Within r2SCAN + T-matrix and Boltzmann transport, Ge on the Si site in 3C-silicon carbide (BTE-RTA at 300 K, neutral defect density of 1e20 cm^-3) (remark: this method missed its lab check; may not be converged in the phonon mesh) is found to have a phonon frequency (below which 50% of the heat is carried) of 2.8 THz and a phonon mean free path (below which 50% of the heat is carried) of 1000 nm.